DFT results

Cd₅SSeTe₃ (space group R3m), +0.8% uniaxial strain along [0001] by PBEsol (remark: without LO-TO splitting) → highest zone-center phonon 265 cm⁻¹
tin platinum selenide (SnPt₂Se₆) (space group R-3) by rVV10 (remark: doubtful: it relaxed to a cell whose proportions differ from the given one's by over 8%) → volume 23.5 Å³ per atom
GeTe2 (space group Fdd2) by HSE06 → calculated band gap 1.37 eV; vs experiment: GeTe2 (phase not stated): optical gap = 0.84 eV (film, annealed at 60 °C, partly crystallised, Tauc plot)
intermetallic LiHfCu₄ (space group F-43m) by BLYP → density of states within about 0.2 eV of the Fermi level 0.572 states/eV per atom